Br in P21/c | rev-vdW-DF2 | calculated band gap: 1.1 eV
Ca₃O₇Ti₂ in Cmc2₁, No. 36, biaxially strained by +1.5% in the (001) plane | DFT-r2SCAN | volume: 12 Å³/atom
InGa2AlP2N2 in P2, +2% uniaxial strain along [010] | DFT-r2SCAN | volume: 16 Å³/atom
CN₆O in Pnma, No. 62 | r²SCAN0 | calculated smallest direct gap: 5.841 eV
LaCuAg3Si2 in Amm2, -1.5% biaxial strain in the (001) plane | PET-OMat-S (machine-learned potential) | energy relative to the unstrained cell: 2.861 meV/atom | mean in-plane stress, positive in tension: -1.709 GPa
HfNiSi₂ in Pmn2₁, No. 31 | SevenNet-0 (machine-learned potential) | formation energy: -0.6 eV/atom
Al₆TaW in C2/m, No. 12 | vdW-DF-C09 (remark: doubtful: it includes the strain energy of another functional's geometry) | formation energy: -0.2 eV/atom
HNaS in Pmc2₁, No. 26 | DFT-HSE06 | calculated smallest direct gap: 4.288 eV
PbCl2-type CdF₂, using the CaF₂ cell parameters | DFT-PBEsol (remark: doubtful) | hole mass (harmonic mean over directions): 5.080 m_e
BiS₅Sc₃Se in P2₁/m, No. 11 | GLLB-SC | calculated smallest direct gap: 2.755 eV
Cr₄Sn in I4/m, No. 87 | PET-OMat-S (machine-learned potential) | volume: 13 Å³/atom
AsGa₃In₃NP₄ in P1, No. 1, +1.5% (010) biaxial strain, out-of-plane dimension fixed | DFT-HSE06 | calculated smallest direct gap: 0.859 eV | energy relative to the unstrained cell: 5.804 meV/atom | mean in-plane stress, positive in tension: 2.805 GPa